First-principles data

We ran r2SCAN on Mg3Ir4Si (I4/mmm, no. 139) (on the lattice of Ir4Zn3Si) and found that its bulk modulus B is 244 GPa.
We ran PBEsol on Fe3As (P63/mmc, no. 194) (spins parallel) and found that its magnetic moment is 1.50 μ_B/atom.